First-principles data

low-density non-crystalline InGaZnO4 (mass density 5.53 g/cm³), In atom (bonded to 6 O; 3.40 Å from the defect) at interstitial H (charge -1; as H on metal; nearest metals In at 1.8 Å, In at 2.0 Å, In at 3.3 Å, Zn at 3.4 Å and Ga at 3.4 Å) by r2SCAN (remark: such values missed their lab check, which had only other elements; a learned potential made the glass; usually not the lowest form at this charge; the sign means little, as η is near 1) => QCC C_Q for In-115 198 MHz, EFG asymmetry parameter η 0.92